First-principles data

1. Na2TaNbO6 (Fm-3m): GGA-PBE (remark: doubtful) harmonic average of the effective mass of holes over crystal directions 1.656 mₑ
2. ordered CuGa0.5Al0.5O2 (#12): PBE+U (remark: doubtful) harmonic average of the effective mass of holes over crystal directions 2.551 mₑ